| Compound | Symmetry | Method | Volume [Å³ per atom] |
|---|---|---|---|
| cubic KPbTaTcO6 | F-43m | r²SCAN | 12.7 |